| compound | space group | case | method | remark | substitution energy [eV] |
|---|---|---|---|---|---|
| T′-phase La2CuO4 | - | phosphorus on the oxygen site (4-fold site), on 1 of 20 sublattice sites | MACE-MPA-0 (machine-learned potential) | - | 6.37 |
| keatite (SiO2) | - | boron on the silicon site (site 1 of 2), on 1 of 12 sublattice sites | AM05 | doubtful: it includes the strain energy of another functional's geometry | 3.21 |
| trigonal ZrPd2O6 | P-31m | iridium on the palladium site, on 1 of 6 sublattice sites | mBEEF | doubtful: it includes the strain energy of another functional's geometry | 0.13 |
| tetragonal Sr2CaCu2 | P4/mbm | lanthanum on the calcium site, on 1 of 6 sublattice sites | HSE06 | - | 0.24 |
| paramontroseite VO2 | - | chlorine on the oxygen site (site 1 of 2), on 1 of 16 sublattice sites | HSE06 | doubtful: it includes the strain energy of another functional's geometry | 2.31 |
| triclinic ZrNiZn3 | P-1 | aluminum on the zinc site (6-fold site), on 1 of 18 sublattice sites | HSE06 | - | -0.51 |
| rhombohedral MnGa | R-3m | molybdenum on the manganese site (site 1 of 3), on 1 of 13 sublattice sites | PET-OMat-S (machine-learned potential) | - | 0.62 |
| monoclinic Zn2SiF8 | C2/m | sulfur on the fluorine site (2-fold site), on 1 of 24 sublattice sites | r2SCAN | doubtful: it includes the strain energy of another functional's geometry | 5.70 |
| monoclinic Sr3Pd7Si2 | C2/m | gallium on the silicon site, on 1 of 6 sublattice sites | r2SCAN | - | 0.10 |
| Nb3WSi2C6 | P3m1 | Ga substituting for Si (site 1 of 2), 1 in 6 | PBEsol | - | 0.64 |
| Rb2K4SbBi | P-6m2 | Ba substituting for Rb (next to 3 Bi and 6 K), 1 in 6 | PBEsol | - | -0.49 |
| orthorhombic Hf2Zn3Ga | Fmmm | magnesium on the zinc site (site 2 of 2), on 1 of 18 sublattice sites | PBEsol | - | 0.96 |